{"compound": "Sr-Mg-In-Ga compound Sr2Mg4InGa3", "space_group": "P-4m2, tetragonal", "system": "neutral antisite indium on the gallium sublattice (4-fold site), 30-atom cell, chemical potentials of the pure elements", "method": "PBEsol", "defect formation enthalpy ΔH_f [eV]": -0.14}
{"compound": "inverse perovskite Ba3SiO", "system": "(001) surface, slab thickness = 11.1 Å", "method": "HISS", "ionization potential [eV]": 1.76}
{"compound": "Cu9Co2Sb (copper cobalt antimonide)", "space_group": "P-3m1, trigonal", "method": "TM", "remark": "not the ground state; doubtful", "near-Fermi-level density of states (DOS, window half-width ≈ 0.4 eV) [states/eV per atom]": 0.503}
{"compound": "Ti2TaAlC2 (titanium tantalum aluminum carbide)", "space_group": "P-3m1, trigonal", "method": "r²SCAN+SOC", "near-Fermi-level density of states (DOS, window half-width ≈ 0.4 eV) [states/eV per atom]": 0.316}